Simulation summary

Within r²SCAN, an O atom (bonded to 1 In, 1 Ga and 2 Zn; 2.66 Å from the defect) at interstitial H (charge -1; as H on metal; nearest metals Zn at 1.7 Å, In at 1.8 Å, Ga at 2.9 Å, Zn at 3.0 Å and In at 3.2 Å) in amorphous InGaZnO4 (a-InGaZnO4) (remark: such values missed their lab check; a learned potential made the glass; usually not the lowest form at this charge; includes a lasting rearrangement of the glass) is found to have a ¹⁷O QCC (C_Q) of 3.47 MHz and an electric field gradient asymmetry parameter of 0.57.